Simulation summary

formula & space group & theory & result \\
\hline
Mg3Pt2Si4 & C2/m & r²SCAN & elastic constant (C46) -19.2 GPa \\
Ca$_2$YVO$_6$ & No. 14 & r²SCAN & elastic constant (C11) 247 GPa; elastic constant (C12) 129 GPa; elastic constant (C13) 90.5 GPa; elastic constant (C22) 277 GPa; elastic constant (C23) 87.8 GPa; elastic constant (C33) 282 GPa \\
ordered Sc$_3$GeSe$_{1.5}$S$_{0.5}$ & No. 12 & r²SCAN & elastic constant (C44) 79.4 GPa; elastic constant (C55) 51.5 GPa; elastic constant (C66) 47.5 GPa; elastic constant (C15) 14.8 GPa; elastic constant (C25) -7.6 GPa; elastic constant (C35) -6.8 GPa \\
Sr$_2$Sn$_2$As$_2$P & No. 12 & r²SCAN+rVV10 & elastic constant (C11) 77.0 GPa; elastic constant (C12) 34.6 GPa; elastic constant (C13) 34.4 GPa; elastic constant (C22) 91.5 GPa; elastic constant (C23) 24.8 GPa; elastic constant (C33) 64.5 GPa \\